[r2SCAN+rVV10] tetragonal LaAuBi2 in P4/nmm: absorption of a small sphere in water (400 to 700 nm) = 14 μm²/μm³, absorption of a small sphere in water (700 to 1350 nm) = 4.5 μm²/μm³
[DFT (r2SCAN)] hexagonal Y3Mg3PdAg2 in P-62m: absorption of a small sphere in water (400 to 700 nm) = 29 μm²/μm³, absorption of a small sphere in water (700 to 1350 nm) = 5.9 μm²/μm³
[DFT (r2SCAN)] cubic NbCoRuIn in F-43m: absorption of a small sphere in water (400 to 700 nm) = 6.3 μm²/μm³, absorption of a small sphere in water (700 to 1350 nm) = 3.1 μm²/μm³
[DFT (r2SCAN)] tetragonal SrSc2In3 in P4/mmm: absorption of a small sphere in water (400 to 700 nm) = 18 μm²/μm³, absorption of a small sphere in water (700 to 1350 nm) = 5.5 μm²/μm³
[DFT (r2SCAN)] cubic Li15Si4 in I-43d: absorption of a small sphere in water (400 to 700 nm) = 17 μm²/μm³, absorption of a small sphere in water (700 to 1350 nm) = 5.6 μm²/μm³
[DFT (r2SCAN)] Ag2GeAsSe4 in P1: absorption of a small sphere in water (400 to 700 nm) = 9.8 μm²/μm³, absorption of a small sphere in water (700 to 1350 nm) = 5.5 μm²/μm³
[DFT (r2SCAN)] tetragonal Pd15PtZn4 in P4/mmm: absorption of a small sphere in water (400 to 700 nm) = 17 μm²/μm³, absorption of a small sphere in water (700 to 1350 nm) = 3.6 μm²/μm³
[DFT (r2SCAN)] rhombohedral Y8PtSe3S4 in R-3m: absorption of a small sphere in water (400 to 700 nm) = 34 μm²/μm³, absorption of a small sphere in water (700 to 1350 nm) = 10 μm²/μm³
[DFT (r2SCAN)] HfPdSi in P-62m: absorption of a small sphere in water (400 to 700 nm) = 13 μm²/μm³, absorption of a small sphere in water (700 to 1350 nm) = 5.0 μm²/μm³
[DFT (r2SCAN)] trigonal Ra3Bi2MgO9 in P-3m1: absorption of a small sphere in water (400 to 700 nm) = 5.8 μm²/μm³, absorption of a small sphere in water (700 to 1350 nm) = 3.8 μm²/μm³
[DFT (r2SCAN)] monoclinic La4Al13 in C2/m: absorption of a small sphere in water (400 to 700 nm) = 12 μm²/μm³, absorption of a small sphere in water (700 to 1350 nm) = 3.5 μm²/μm³
[DFT (r2SCAN)] Ti3Au2Ga3 in Immm: absorption of a small sphere in water (400 to 700 nm) = 12 μm²/μm³, absorption of a small sphere in water (700 to 1350 nm) = 4.8 μm²/μm³
[DFT (r2SCAN)] tetragonal LaMgPd5P2 in P4/mmm: absorption of a small sphere in water (400 to 700 nm) = 19 μm²/μm³, absorption of a small sphere in water (700 to 1350 nm) = 3.8 μm²/μm³
[DFT (r2SCAN)] orthorhombic SrAl in Cmcm: absorption of a small sphere in water (400 to 700 nm) = 26 μm²/μm³, absorption of a small sphere in water (700 to 1350 nm) = 7.8 μm²/μm³
[DFT (r2SCAN)] LaCu3Ga2 in Cmmm: absorption of a small sphere in water (400 to 700 nm) = 19 μm²/μm³, absorption of a small sphere in water (700 to 1350 nm) = 5.5 μm²/μm³
[DFT (r2SCAN)] Sc6Ni2Au in Immm: absorption of a small sphere in water (400 to 700 nm) = 19 μm²/μm³, absorption of a small sphere in water (700 to 1350 nm) = 5.2 μm²/μm³
[DFT (r2SCAN)] monoclinic Sc2Nb2C3 in C2/m: absorption of a small sphere in water (400 to 700 nm) = 15 μm²/μm³, absorption of a small sphere in water (700 to 1350 nm) = 8.5 μm²/μm³
[DFT (r2SCAN)] tetragonal Mg2NbIr5B2 in P4/mbm: absorption of a small sphere in water (400 to 700 nm) = 10 μm²/μm³, absorption of a small sphere in water (700 to 1350 nm) = 4.2 μm²/μm³
[DFT (r2SCAN)] hexagonal SrNi2Al9 in P6/mmm: absorption of a small sphere in water (400 to 700 nm) = 9.3 μm²/μm³, absorption of a small sphere in water (700 to 1350 nm) = 3.8 μm²/μm³
[DFT (r2SCAN)] cubic CuMn5S8 in F-43m: absorption of a small sphere in water (400 to 700 nm) = 16 μm²/μm³, absorption of a small sphere in water (700 to 1350 nm) = 11 μm²/μm³
[DFT (r2SCAN)] ZrAg4 in I4/m: absorption of a small sphere in water (400 to 700 nm) = 18 μm²/μm³, absorption of a small sphere in water (700 to 1350 nm) = 3.9 μm²/μm³
[DFT (r2SCAN)] CaLaAg2 in P4/mmm: absorption of a small sphere in water (400 to 700 nm) = 33 μm²/μm³, absorption of a small sphere in water (700 to 1350 nm) = 8.6 μm²/μm³
[DFT (r2SCAN)] tetragonal Ti3Pd12Al in P4/mmm: absorption of a small sphere in water (400 to 700 nm) = 8.6 μm²/μm³, absorption of a small sphere in water (700 to 1350 nm) = 1.9 μm²/μm³
[r2SCAN+U] trigonal NiMn2O6 in P-31m: absorption of a small sphere in water (400 to 700 nm) = 7.6 μm²/μm³, absorption of a small sphere in water (700 to 1350 nm) = 11 μm²/μm³